Q: What does r2SCAN give for a neutral Sn vacancy in Ba3Au9Sn2 in C2/m (28-atom cell)?
A: The N(E) within ~0.4 eV of EF is 0.352 states/eV per atom.

Task: estimate the SG4 result for a Hf substitutional on Nb in Zr4NbC5 in I4/mmm (1-in-5 replacement).
Answer: N(E) within ~0.4 eV of EF 0.210 states/eV per atom

Task: estimate the PBEsol result for a neutral Sn monovacancy in Ag2AuSn in P4/mmm (32-atom host supercell).
Answer: N(E) within ~0.4 eV of EF 0.306 states/eV per atom

Task: estimate the LDA result for Ni4CuIn in F-43m (remark: not the ground state; doubtful).
Answer: N(E) within ~0.4 eV of EF 1.007 states/eV per atom

Task: estimate the optPBE-vdW result for an I substitutional on Se in MgCu2SnSe4 in P-42m (x_I = 3.12%).
Answer: N(E) within ~0.4 eV of EF 0.133 states/eV per atom

Task: estimate the PBEsol result for a neutral Mg monovacancy (7-fold site) in Mg4PdAg2 in R-3m (28-atom host supercell).
Answer: N(E) within ~0.4 eV of EF 0.359 states/eV per atom

Task: estimate the vdW-DF-cx result for a Cd substitutional on Si in Y5Si3 in P6_3/mcm (1-in-18 replacement).
Answer: N(E) within ~0.4 eV of EF 0.719 states/eV per atom

Task: estimate the PBEsol result for V7PbAl4C4 in P-6m2 (middle pair).
Answer: N(E) within ~0.4 eV of EF 0.620 states/eV per atom

Q: What does LDA give for a Re substitutional on W in Ta3W2 in I4/mmm (1-in-10 replacement)?
A: The N(E) within ~0.4 eV of EF is 0.851 states/eV per atom.

Q: What does r2SCAN+D3(BJ)-ATM give for a neutral Cu monovacancy in HfCu2Al in P6_3/mmc (32-atom host supercell)?
A: The N(E) within ~0.4 eV of EF is 0.372 states/eV per atom.

Task: estimate the HSE03 result for a Pb substitutional on In in Mg6InSn in P4/mmm (1-in-8 replacement) (remark: doubtful).
Answer: N(E) within ~0.4 eV of EF 0.404 states/eV per atom

Task: estimate the r2SCAN+rVV10 result for Sr substituting for Zr in 1T-ZrTe2 in P-3m1 (1 in 9) (remark: doubtful).
Answer: N(E) within ~0.4 eV of EF 0.272 states/eV per atom

Q: What does r2SCAN+rVV10 give for a neutral Ni monovacancy in Co2Ni3Cu in P-3m1 (36-atom host supercell)?
A: The N(E) within ~0.4 eV of EF is 0.962 states/eV per atom, the spin polarisation in the vicinity of the Fermi level is -70.50 %, the net spin magnetization integrated over the cell is 33.47 μB and the largest local magnetic moment (spin contribution) is 2.023 μB.

Q: What does PBEsol give for Al substituting for Ge in SrCo3Ge2 in P6/mmm (1 in 12)?
A: The N(E) within ~0.4 eV of EF is 1.039 states/eV per atom.

Q: What does r2SCAN+rVV10 give for Pt7Cu5 in C2?
A: The N(E) within ~0.4 eV of EF is 0.858 states/eV per atom.

Task: estimate the HSE06 result for bcc gold (remark: doubtful).
Answer: N(E) within ~0.4 eV of EF 0.267 states/eV per atom